Computed values

Within PBEsol, Vac$_\text{Al}^{×}$ (site 1 of 3) in SiAl$_7$ (P4/mmm, tetragonal) (32-atom cell) is found to have a density of states within about 0.4 eV of the Fermi energy of 0.398 states/eV per atom.

Cu$_\text{Ni}$ (site 1 of 2) in CoNi$_4$Si$_{10}$ (Immm, orthorhombic) (25% Cu) was studied in r2SCAN, where its density of states within about 0.4 eV of the Fermi energy equals 0.249 states/eV per atom.

Within vdW-DF-C09, Zn substituting for Pt (10-fold site) in IrPtGeSi (Pm) (under -1.5% of biaxial strain in the (001) plane (on the ordered crystal's own axes), 12.5% Zn) is found to have a density of states within about 0.4 eV of the Fermi energy of 0.229 states/eV per atom.

Within r2SCAN, Si$_\text{As}$ in SrCu$_4$As$_2$ (R$\bar{3}$m, rhombohedral) (12.5% Si) is found to have a density of states within about 0.4 eV of the Fermi energy of 0.225 states/eV per atom.

As$_\text{S}$ (next to 3 Mo) in MoVS$_4$ (P$\bar{6}$m2, hexagonal) (25% As) was studied in PBE, where its density of states within about 0.4 eV of the Fermi energy equals 0.710 states/eV per atom.

Ag substituting for Cu in L10 AuCu (P4/mmm) (25% Ag) was studied in AM05, where its density of states within about 0.4 eV of the Fermi energy equals 0.279 states/eV per atom.

SrAl$_4$ (I4/mmm, tetragonal) was studied in PBEsol, where its density of states within about 0.4 eV of the Fermi energy equals 0.303 states/eV per atom.

B$_\text{N}$ (site 2 of 3) in Hf$_2$Ti$_4$C$_3$N$_3$ (C2, monoclinic) (1 in 9) was studied in r2SCAN+D3(BJ)-ATM, where its density of states within about 0.4 eV of the Fermi energy equals 0.270 states/eV per atom.

Mg$_\text{Sc}^{×}$ in CsCl-type MgSc (32-atom cell) was studied in PBEsol, where its density of states within about 0.4 eV of the Fermi energy equals 1.073 states/eV per atom.

WMoC2 (P-3m1) was studied in revPBE, where its density of states within about 0.4 eV of the Fermi energy equals 0.304 states/eV per atom.

Within PBEsol, beta-tin-type InSb (I-4m2) (under -1% of biaxial strain in the (001) plane) is found to have a density of states within about 0.4 eV of the Fermi energy of 0.406 states/eV per atom.

A neutral Zr-on-Hf antisite in HfZrSe2Te2 (P-3m1) (24-atom cell) was studied in optB88-vdW, where its density of states within about 0.4 eV of the Fermi energy equals 0.253 states/eV per atom.

Within r2SCAN, Vac$_\text{Ti}^{×}$ in C54 TiSi$_2$ (36-atom cell) is found to have a density of states within about 0.4 eV of the Fermi energy of 0.381 states/eV per atom.

Within r2SCAN, Fe$_2$Co$_3$Ni$_3$ (Pmmm, orthorhombic) (remark: doubtful: the average over energy may be far from the value at the Fermi level itself, and can even change the other way) is found to have a density of states within about 0.4 eV of the Fermi energy of 0.658 states/eV per atom.

Ga2Al2AsSb3 (R3m) was studied in LDA (remark: doubtful), where its density of states within about 0.4 eV of the Fermi energy equals 0.039 states/eV per atom.

Within r2SCAN, Si$_\text{As}$ in ordered InP$_{0.5}$As$_{0.5}$ (R$\bar{3}$m, rhombohedral) (25% Si) is found to have a density of states within about 0.4 eV of the Fermi energy of 0.425 states/eV per atom.